the decomposition of surface-bound CHC to surface-bound C2 and H on Ru(0001) with 7.9 coadsorbed CO per nm² (slab area 1.02 × 10⁻¹⁴ cm² per cell) was studied in harmonic transition-state theory on r2SCAN+rVV10//rev-vdW-DF2 (remark: the same calculation in rev-vdW-DF2 missed its lab check on clean surfaces' barriers), where its decadic logarithm of the forward rate coefficient in s⁻¹ at 200 °C equals -3.2, its decadic logarithm of the forward rate coefficient in s⁻¹ at 300 °C equals -0.3, its decadic logarithm of the forward rate coefficient in s⁻¹ at 400 °C equals 1.8 and its log10 of the backward rate constant in site⁻¹ s⁻¹ at 300 °C and unit coverages equals 4.9.

Within harmonic transition-state theory on rev-vdW-DF2, the reaction CH2NH* → CHNH* + H* on Al/Ni-terminated NiAl(110) (remark: this method missed its lab check on barriers) is found to have a decadic logarithm of the forward rate coefficient in s⁻¹ at 200 °C of 9.6, a decadic logarithm of the forward rate coefficient in s⁻¹ at 300 °C of 10.2, a decadic logarithm of the forward rate coefficient in s⁻¹ at 400 °C of 10.7, a log10 of the backward rate constant in site⁻¹ s⁻¹ at 300 °C and unit coverages of 8.3 and a base-10 logarithm of the reactive sticking coefficient at 300 °C of 0.0.

the reaction NH2* + O* → NH* + OH* on Al/Co-terminated CoAl(110) was studied in harmonic transition-state theory on RPBE//rev-vdW-DF2 (remark: a lower minimum lies just before the saddle), where its log10 of the forward reaction rate per site in s⁻¹ at unit coverages and 200 °C equals 4.3, its log10 of the forward reaction rate per site in s⁻¹ at unit coverages and 300 °C equals 5.8 and its log10 of the forward reaction rate per site in s⁻¹ at unit coverages and 400 °C equals 6.9.

Within harmonic transition-state theory on optB88-vdW//rev-vdW-DF2, the conversion of adsorbed CHCHCHC and adsorbed oxygen into adsorbed CCHCHC and adsorbed OH on Rh(211) (remark: the same calculation in rev-vdW-DF2 missed its lab check on barriers) is found to have a log10 of the forward reaction rate per site in s⁻¹ at unit coverages and 200 °C of 1.3, a log10 of the forward reaction rate per site in s⁻¹ at unit coverages and 300 °C of 3.3, a log10 of the forward reaction rate per site in s⁻¹ at unit coverages and 400 °C of 4.8 and a log10 of the backward rate constant in site⁻¹ s⁻¹ at 300 °C and unit coverages of 2.0.

Within harmonic transition-state theory on rev-vdW-DF2, the surface step ScCl3* + AlI2* → AlClI2* + ScCl2* on the Al/Sc-terminated (111) face of Al3Sc (remark: this method missed its lab check on barriers; the barrier may be too low, as DFT didn't follow the whole path) is found to have a log10 of the forward reaction rate per site in s⁻¹ at unit coverages and 200 °C of 6.3, a log10 of the forward reaction rate per site in s⁻¹ at unit coverages and 300 °C of 7.5, a log10 of the forward reaction rate per site in s⁻¹ at unit coverages and 400 °C of 8.4 and a log10 of the backward rate constant in site⁻¹ s⁻¹ at 300 °C and unit coverages of 13.1.

Within harmonic transition-state theory on r2SCAN+rVV10//rev-vdW-DF2, the conversion of adsorbed CHCO and adsorbed oxygen into adsorbed CCO and adsorbed OH on Cu(111) (remark: the same calculation in rev-vdW-DF2 missed its lab check on barriers) is found to have a log10 of the forward reaction rate per site in s⁻¹ at unit coverages and 200 °C of 8.2, a log10 of the forward reaction rate per site in s⁻¹ at unit coverages and 300 °C of 9.0, a log10 of the forward reaction rate per site in s⁻¹ at unit coverages and 400 °C of 9.6 and a log10 of the backward rate constant in site⁻¹ s⁻¹ at 300 °C and unit coverages of 3.5.

Within harmonic transition-state theory on RPBE//rev-vdW-DF2, the reaction MoO2Cl2* → MoO2Cl* + Cl* on Mo(110) precovered with 7.1 NH per nm² (1.12 nm² cell) (remark: the layer rearranges into a higher form than its reference, and a lower one may exist; an adsorbed state may be short-lived; it may split as it lands; the layer has a lower arrangement that the search missed; the search may have missed a lower arrangement of the layer; may be too fast, as any rise to the separated fragments isn't counted) is found to have a decadic logarithm of the forward rate coefficient in s⁻¹ at 200 °C of 11.1, a decadic logarithm of the forward rate coefficient in s⁻¹ at 300 °C of 11.4 and a decadic logarithm of the forward rate coefficient in s⁻¹ at 400 °C of 11.7.

the elementary step AlF3* → AlF2* + F* on the Al-terminated (110) surface of γ-TiAl was studied in harmonic transition-state theory on optB88-vdW//rev-vdW-DF2 (remark: the same calculation in rev-vdW-DF2 missed its lab check on barriers), where its decadic logarithm of the forward rate coefficient in s⁻¹ at 200 °C equals 5.6, its decadic logarithm of the forward rate coefficient in s⁻¹ at 300 °C equals 6.9, its decadic logarithm of the forward rate coefficient in s⁻¹ at 400 °C equals 7.9, its log10 of the backward rate constant in site⁻¹ s⁻¹ at 300 °C and unit coverages equals 10.9 and its base-10 logarithm of the reactive sticking coefficient at 300 °C equals 0.0.

the reaction TiCpN* + H* → TiN* + CpH* on N/Ti-terminated TiN(100) was studied in harmonic transition-state theory on optB88-vdW//rev-vdW-DF2 (remark: the same calculation in rev-vdW-DF2 missed its lab check on barriers; only an estimate, as no saddle converged), where its log10 of the forward reaction rate per site in s⁻¹ at unit coverages and 200 °C equals -7.5, its log10 of the forward reaction rate per site in s⁻¹ at unit coverages and 300 °C equals -3.8, its log10 of the forward reaction rate per site in s⁻¹ at unit coverages and 400 °C equals -1.3 and its log10 of the backward rate constant in site⁻¹ s⁻¹ at 300 °C and unit coverages equals 11.9.

the reaction cyclo[CH(SiI3)CHCHCHCH]* → cyclo[CH(SiI2)CHCHCHCH]* + I* on Si-terminated TiSi(210) (axes b < c < a) was studied in harmonic transition-state theory on r2SCAN+rVV10//rev-vdW-DF2 (remark: the same calculation in rev-vdW-DF2 missed its lab check on barriers; the saddle is mainly another motion than the bond's breaking), where its decadic logarithm of the forward rate coefficient in s⁻¹ at 200 °C equals 11.3, its decadic logarithm of the forward rate coefficient in s⁻¹ at 300 °C equals 11.4, its decadic logarithm of the forward rate coefficient in s⁻¹ at 400 °C equals 11.4, its log10 of the backward rate constant in site⁻¹ s⁻¹ at 300 °C and unit coverages equals 0.5 and its base-10 logarithm of the reactive sticking coefficient at 300 °C equals 0.0.

the reaction Al(N(CH3)2)2(CH3O)* → Al(N(CH3)2)(CH3O)* + N(CH3)2* on Al-terminated Al3Ta(110) was studied in harmonic transition-state theory on rev-vdW-DF2 (remark: this method missed its lab check on barriers), where its decadic logarithm of the forward rate coefficient in s⁻¹ at 200 °C equals 4.7, its decadic logarithm of the forward rate coefficient in s⁻¹ at 300 °C equals 6.4, its decadic logarithm of the forward rate coefficient in s⁻¹ at 400 °C equals 7.6, its log10 of the backward rate constant in site⁻¹ s⁻¹ at 300 °C and unit coverages equals 9.6 and its base-10 logarithm of the reactive sticking coefficient at 300 °C equals 0.0.

Within harmonic transition-state theory on optB88-vdW//rev-vdW-DF2, the O-transfer step from adsorbed CO2 to the Pt(111) surface, CO2* → CO* + O* (remark: the same calculation in rev-vdW-DF2 missed its lab check on barriers) is found to have a decadic logarithm of the forward rate coefficient in s⁻¹ at 200 °C of -1.5, a decadic logarithm of the forward rate coefficient in s⁻¹ at 300 °C of 0.6, a decadic logarithm of the forward rate coefficient in s⁻¹ at 400 °C of 2.1, a log10 of the backward rate constant in site⁻¹ s⁻¹ at 300 °C and unit coverages of 4.4 and a base-10 logarithm of the reactive sticking coefficient at 300 °C of -11.4.

the elementary step TiF* → Ti* + F* on C49-TiSi2(021) with Si termination (cell axes a < c < b) was studied in harmonic transition-state theory on r2SCAN+rVV10//rev-vdW-DF2 (remark: the same calculation in rev-vdW-DF2 missed its lab check on barriers), where its decadic logarithm of the forward rate coefficient in s⁻¹ at 200 °C equals 1.1, its decadic logarithm of the forward rate coefficient in s⁻¹ at 300 °C equals 3.0, its decadic logarithm of the forward rate coefficient in s⁻¹ at 400 °C equals 4.4 and its log10 of the backward rate constant in site⁻¹ s⁻¹ at 300 °C and unit coverages equals 11.0.

SiH3Cl_ads → SiH3_ads + Cl_ads on silicon-terminated Mo3Si(110) was studied in harmonic transition-state theory on optB88-vdW//rev-vdW-DF2 (remark: the same calculation in rev-vdW-DF2 missed its lab check on barriers), where its decadic logarithm of the forward rate coefficient in s⁻¹ at 200 °C equals 10.1, its decadic logarithm of the forward rate coefficient in s⁻¹ at 300 °C equals 10.6, its decadic logarithm of the forward rate coefficient in s⁻¹ at 400 °C equals 10.9, its log10 of the backward rate constant in site⁻¹ s⁻¹ at 300 °C and unit coverages equals 11.1 and its base-10 logarithm of the reactive sticking coefficient at 300 °C equals 0.0.

the reaction CH2CHCH(CH2)O* + O* → CH2CH(O)CHCH* + OH* on Ir(111) was studied in harmonic transition-state theory on optB88-vdW//rev-vdW-DF2 (remark: the same calculation in rev-vdW-DF2 missed its lab check on barriers), where its log10 of the forward reaction rate per site in s⁻¹ at unit coverages and 200 °C equals -0.7, its log10 of the forward reaction rate per site in s⁻¹ at unit coverages and 300 °C equals 1.7, its log10 of the forward reaction rate per site in s⁻¹ at unit coverages and 400 °C equals 3.4 and its log10 of the backward rate constant in site⁻¹ s⁻¹ at 300 °C and unit coverages equals 4.8.

the reaction MoO(OH)Br2* → MoOBr2* + OH* on Mo/N-terminated β-Mo2N(001) was studied in harmonic transition-state theory on rev-vdW-DF2 (remark: this method missed its lab check on barriers), where its decadic logarithm of the forward rate coefficient in s⁻¹ at 200 °C equals 2.8, its decadic logarithm of the forward rate coefficient in s⁻¹ at 300 °C equals 4.7, its decadic logarithm of the forward rate coefficient in s⁻¹ at 400 °C equals 6.0 and its log10 of the backward rate constant in site⁻¹ s⁻¹ at 300 °C and unit coverages equals 11.6.